First-principles data

r²SCAN+D3(BJ) run on F3 I1 [Cmc2₁], at 4 GPa (remark: doubtful: it relaxed to a cell whose proportions differ from the given one's by over 8%; without LO-TO splitting) finished: highest phonon wavenumber at q = 0 (without LO–TO splitting) = 608 cm^-1
DFT (PBEsol) run on ZrSi2-type HfSi₂, at 8 GPa (remark: without LO-TO splitting) finished: highest phonon wavenumber at q = 0 (without LO–TO splitting) = 473 cm^-1
r²SCAN+SOC run on In1 Rh2 Zn1 [Fm3̄m] (remark: doubtful) finished: Fermi-surface average of v_F = 6.963 10⁵ m/s
DFT (PBEsol) run on Cu1 Ni1 Si2 Ti1 [I4̄m2] finished: formation energy from the elements = -0.6 eV per atom